Calculations on ordered HfSi0.75Ge0.25 in Pm-3m with GGA-PBEsol yield an incompressibility of 128 GPa.
Calculations on NiAu2Zn3 in P4/mmm with PET-OMat-S (machine-learned potential) yield an incompressibility of 120 GPa.
With GGA-PBEsol, we obtain for indium(I) sulfide (In2S) in P2_1/m an incompressibility of 43 GPa.
Calculations on ZrNb2Ti3Ge2Si in Amm2 with PET-MAD-S 1.6 (machine-learned potential) yield an incompressibility of 141 GPa.